DFT results

the Hf-Ru-In compound HfRu$_2$In (Fm$\bar{3}$m) was studied in DFT-LDA, where its volume equals 15.9 Å³/atom.
PbIn$_2$CaI$_3$Br$_3$ (P1) was studied in DFT-LDA (remark: doubtful: it relaxed to a cell whose proportions differ from the given one's by over 8%), where its average electron effective mass equals 0.71 m₀.
the yttrium niobium oxide YNbO$_4$ (P2/c) was studied in HSE06 hybrid DFT, where its minimum distance from O to its nearest neighbors equals 1.845 Å and its maximum distance from O to its first-shell neighbors equals 1.960 Å.
h-BN (-1.5% uniaxial strain parallel to [1$\bar{1}$00]) was studied in QSGW, where its theoretical VBM–CBM gap equals 6.93 eV. When unstrained BN (hexagonal, P63/mmc) is measured, the band gap is 6.0 eV (direct).